First-principles data

Q: What does r²SCAN+rVV10 give for the band of the O-H stretch of OH bonded to Ga (2 modes per cell) at the reacting site after the step O-H* + MoO2Cl2 → O-MoO2Cl* + HCl on GaAs(110) surface with each top-layer Ga capped by one OH and each top-layer As by one H (cell area 1.4 nm²) (remark: the product may have lower forms)?
A: The intensity-weighted harmonic frequency ΣI_iω_i/ΣI_i is 3783 cm^-1, the fundamental frequency in the Morse oscillator model is 3597 cm^-1 and the harmonic freq. (deuterated, H → D) is 2754 cm^-1.

Q: What does DD-r²SCAN give for a C interstitial in beta-SiC (N↑ − N↓ equivalent to 1 μB at q = +1 and 2 μB at q = 0) (remark: a lower electronic state was found; the spin is unsure; such values missed their lab check)?
A: The spectral width of the emission at T = 0 K (h⁺ capture, initial q = 0) is 0.46 eV.

Q: What does r²SCAN+rVV10 give for the ligand transfer O* + COCl2 → O-COCl* + Cl*, which hands Cl to a top Al atom (originally bonded to 3 O) on bare a-Al2O3 slab (1.11 nm² surface cell) (remark: not checked against measurements; a higher saddle may lie on the way; one patch of a glass that a learned potential made; the ligand ends on another atom; the saddle covers only a later part of the step; the saddle covers only part of the step)?
A: The energy barrier for the back reaction is 1.19 eV.

Q: What does DFT-r2SCAN give for the Y-Cu pair (Y_Hf–Cu_i) in monoclinic HfO2 (P2_1/c) (in the q = 0 charge state)?
A: The net atomic charge from Bader analysis for one O atom 1.5 Å from the center of the defect is -1.30 e, the net atomic charge from Bader analysis for one O atom 1.6 Å from the center of the defect is -1.31 e, the net atomic charge from Bader analysis for one O atom 2.3 Å from the center of the defect is -1.31 e, the net atomic charge from Bader analysis for one O atom 2.5 Å from the center of the defect is -1.37 e, the mean Bader charge on 2 Hf atoms at 2.7 Å from the defect centre is 2.61 e and the net atomic charge from Bader analysis for one O atom 2.7 Å from the center of the defect is -1.35 e.

Q: What does G0W0@ωB97X-D3(BJ)//ωB97X-D3(BJ) give for gaseous LuH2 (name: lutetium dihydride) (remark: not checked against measurements)?
A: The vertical ionization energy from occupied level 1 (counted from the HOMO, degenerate levels as one) is 6.6 eV, the vertical ionization energy from occupied level 2 (counted from the HOMO, degenerate levels as one) is 9.4 eV, the vertical ionization energy from occupied level 3 (counted from the HOMO, degenerate levels as one) is 9.7 eV, the vertical ionization energy from occupied level 4 (counted from the HOMO, degenerate levels as one) is 10.5 eV, the vertical ionization energy from occupied level 5 (counted from the HOMO, degenerate levels as one) is 10.8 eV and the vertical ionization energy from occupied level 6 (counted from the HOMO, degenerate levels as one) is 16.7 eV.

Task: estimate the RPBE on rescaled rev-vdW-DF2 geometries result for Pd in place of one Ru atom in the top plane of the Ru(10-11) surface (remark: the same calculation in rev-vdW-DF2 missed its lab check on pure metals).
Answer: formation energy of substitutional Pd on the Ru site (referenced to the elemental solids) -0.50 eV and impurity segregation energy, E(this site) − E(same site type 4.4 Å deep) -1.03 eV

Q: What does DFT-HSE06 give for the Ag-N pair (Ag_Zn–N_O) in ZnO (charge -1, spin 1/2, about C3v symmetry, nucleus: O with 4 Zn at 1.95 to 2.02 Å, 3.08 Å from the atom with the most spin, mean of 3 alike)?
A: The ¹⁷O A_iso is -10.5 MHz, the anisotropic ¹⁷O hyperfine coupling constant b (A∥ = a + 2b) is -2.99 MHz, the ¹⁷O quadrupolar coupling constant CQ is 0.54 MHz, the asymmetry parameter of the electric-field-gradient (EFG) tensor is 0.21, the spin density integrated over the atom's Voronoi cell is 0.016 electrons and the spin-up minus spin-down s occupation in the atom's PAW sphere is 0.001 electrons.

Task: estimate the PBEsol on r²SCAN geometries result for Al on N's site (2.1 Å into the amorphous Al2O3 from the electrode's outer plane; nearest its centre are Al at 0.0 Å, O at 1.9 Å and O at 1.9 Å) in a stack of sandwich of non-crystalline Al2O3 between TiN(001) slabs (oxygen content raised by 5.2 atoms per nm²) (remark: atoms' shifts narrowly missed their lab check; one small model of the interface; the stack has a lower, rebuilt form; includes a wider rearrangement of the stack; atoms move off their sites).
Answer: initial-state O 1s binding-energy shift caused by the defect (one atom 1.9 Å from the defect's centre, the 4th highest in value of 4 sorts there) 0.38 eV, defect-induced ΔEB(O 1s) (initial state, one atom 1.9 Å from the defect center, 3rd highest of 4 distinct values there) 0.60 eV, initial-state O 1s core-level shift (CLS) in binding energy due to the defect for a single atom at 1.9 Å from its centre (2nd highest in value of 4 inequivalent sites there) 1.08 eV, defect-induced ΔEB(O 1s) (initial state, one atom 1.9 Å from the defect center, highest of 4 distinct values there) 2.63 eV, change in initial-state O 1s binding energy caused by the defect at one atom 2.0 Å from its centre 1.19 eV and change in initial-state O 1s binding energy caused by the defect at one atom 2.1 Å from its centre 1.39 eV

Q: What does r²SCAN+rVV10 give for the band of the rock of CH3 bonded to Si (mixed with the motion of the slab's own bonds; the 3rd highest in wavenumber of 3 such; one mode per cell) at the reacting site before the step O-SiMe3* + AlCl3 → O-AlCl2* + SiMe3Cl (earlier: SiMe3(NMe2) binds at O-H and loses NMe2 as HNMe2) on hydroxylated α-cristobalite SiO2(101) (single silanols, 4.9 OH/nm²) (cell area 1.6 nm²) (remark: such values missed their lab check in r2SCAN+rVV10; less sure, as it couples to atoms that were held)?
A: The harmonic vibrational frequency is 665 cm^-1 and the harmonic freq. (deuterated, H → D) is 501 cm^-1.

Task: estimate the RPBE-D3//r²SCAN+rVV10 result for SiH2Cl2 adsorbed on AlN(10-10), with one F on each top Al and one H on each top N (coverage 1.08 per nm², reacted: split into SiH2FCl (with F from the surface, unbound) and Cl (on Al), 1 Si-Cl bond opened) (remark: not checked against measurements; other products may be lower).
Answer: reactive adsorption energy from the gas (negative if exothermic) -0.60 eV

Task: estimate the r²SCAN on HSE06 geometries result for N on O's site next to Si on Y's site in cubic Y2O3 (Ia-3) (charge +3, spin 1/2, on the Y site with 6 O at a mean 2.28 Å, about C1 symmetry, nucleus: Si with 3 O at 1.64 to 1.66 Å and 1 N at 1.81 Å, part of the defect, 1.81 Å from the atom with the most spin) (remark: the isotropic part lacks core polarization).
Answer: ²⁹Si Fermi contact term 29.0 MHz and ²⁹Si dipolar hyperfine coupling T (A∥ = a_iso + 2T) 0.46 MHz

Q: What does r²SCAN+rVV10 give for the etch step PF3(g) → F (on 1 Ge) + PF2 (on 1 Ge) (PF3 breaking its P-F bond) on bare Ge(111), with adatoms and rest atoms (2×2) (1.66 nm² surface cell)?
A: The scissile F–P bond length in the transition structure is 1.84 Å.

Task: estimate the r²SCAN+rVV10 result for a Si atom (bonded to 3 C and N; one of 2 alike) of intact adsorbed SiMe3(NHSiMe3) on bare Si0.5Ge0.5(100) slab with surface dimers buckled in a p(2 × 2) pattern (surface coverage 0.82 nm⁻²) (remark: one random arrangement of the alloy).
Answer: minimum bond distance r_min(Si–C) 1.84 Å, d_max(Si–C) 1.87 Å, Si–N bond length 1.86 Å and z coordinate relative to the highest non-hydrogen atom of the slab without adsorbate 2.3 Å

Task: estimate the RPBE//r²SCAN+rVV10 result for the reaction BH3(g) → BH2* + H* (dissociative adsorption) at the two atoms of one dimer (bare Si and bare Si) on Si(001)-(2×1):Br surface, apart from the reacting sites (2.36 nm² surface cell) (remark: r2SCAN+rVV10 missed its lab check on barriers; a higher saddle may lie on the way; the saddle covers only a later part of the step; the saddle covers only part of the step).
Answer: activation energy for the back reaction 0.06 eV

Q: What does rev-vdW-DF2 give for the reaction cyclo[C(CHCH2)CHCHCHCH]* → cyclo[C(CCH2)CHCHCHCH]* + H* on Ru/Si-terminated CsCl-type RuSi(110) precovered with 14.4 Si per nm² (surface cell area 0.97 nm²) (remark: not checked against measurements; the surface itself rearranges; the layer rearranges into a higher form than its reference, and a lower one may exist)?
A: The reaction energy E_rxn, non-interacting separate adsorbates is 0.35 eV.

Task: estimate the DFT-r2SCAN result for N substituting for O near the a-Al2O3/a-InGaZnO4 interface (at a depth of 6.6 Å in amorphous InGaZnO4 from interface 2, with 2 Ga, 1 In and 1 Zn nearest neighbors) (remark: one site in one model; includes a wider rearrangement of the stack; not converged with the cell's size; its depth differs with its charge; the same calculation in HSE06 missed its lab check).
Answer: effective correlation energy U_eff at charge state 0 -0.39 eV